HSE06-D3(BJ)//r2SCAN+rVV10 run on α-AlF3 (11-20), reaction AlI* + F* + HI(g) → AlI2* + HF(g) at a top Al atom (originally bonded to 5 F), 1.39 nm^2 surface supercell (remark: not checked against measurements; a state may be metastable) finished: ΔE of ligand uptake = 0.74 eV